Simulation summary

Pd₃Sc₂Zr in No. 123, Bᵢ× center, pure-element reservoirs, 24-atom supercell
functional: HSE06
remark: doubtful: it includes the strain energy of another functional's geometry
defect formation energy: -0.7 eV

WSTe, neutral Te vacancy in a sheet, 48-atom cell, from the pure elements
functional: HSE06
defect formation energy: 1.7 eV